DFT results

compound & space group & theory & theoretical smallest direct gap [eV] \\
\hline
NaTe & P63/mmc & HSE06 & 1.006 \\